Calculated properties

hexagonal diamond elemental silicon was studied in PET-OMat-S (machine-learned potential), where its lattice thermal conductivity (κxx + κyy + κzz)/3 at room temperature equals 107.7 W/mK, its κL perpendicular to c at room temperature equals 109.7 W/mK, its c-axis lattice thermal conductivity at room temperature equals 103.8 W/mK and its average κL at room temperature (isotopically pure) equals 113.7 W/mK. As measured, Si (Fd-3m) has a thermal conductivity of 149 W/(m K) (from heat flux at 100 K/cm gradient) and a thermal conductivity of 150 W/(m K) (bulk). As measured, Si (diamond cubic, Fd-3m) has a thermal conductivity of 150 W/(m K) (300 K). Within PBEsol, ThCr2Si2-type Co2SrSi2 is found to have a mean atomic volume of 15.9 A^3/atom.